At the TPSS level, In₃Al₂N₂As₃ (R3m) shows an electronic density of states near the Fermi level (within about 0.2 eV) of 0.072 states/eV per atom.
According to N12, Ti₄MoWAl₆ (C2/m) has an aggregate shear-wave velocity VS of 3.199 km s⁻¹ and an elastic Debye temperature θD of 427.5 K.
At the HSEsol level, AgMg2AlTe4 (I-42m) (at 1.5 GPa) shows a lowest ω_opt(Γ) (< 0 if imaginary) of 35.93 cm-1.
At the HSE06 level, Rb₄HCl₃ (Cmmm) shows a calculated minimum vertical band gap of 4.921 eV.
At the r2SCAN+D3(BJ)-ATM level, Y3Sc2InN6 (C2/m) shows a lowest ω_opt(Γ) (< 0 if imaginary) of 59.44 cm-1.
At the r2SCAN+rVV10 level, ZrVGe (I4/mmm) shows a calculated Eg of 0.00 eV.
According to AM05+U+SOC, BaLa₂O₃ (P3̄m1) has an electronic density of states near the Fermi level (within about 0.2 eV) of 0.361 states/eV per atom.
At the PET-OMat-S (machine-learned potential) level, Ti₂PtAl₃ (P3m1) shows a lowest ω_opt(Γ) (< 0 if imaginary) of 38.32 cm-1.
According to OFR2, SrCaMgPSb (Cmc21) has an average electron effective mass of 0.33 mₑ.
According to HSE06, B₃P₂Sb (Imm2) (at 6 GPa) has a calculated minimum vertical band gap of 1.382 eV.
At the LDA level, SrGaSi (I4₁md) (remark: doubtful: it includes the strain energy of another functional's geometry) shows a ΔEf of -0.49 eV per atom.
At the HSE06 level, SrCuSeF (P4/nmm) (-2% strain applied along the [110] axis) shows a mean strain normal to the load axis of 0.741 %.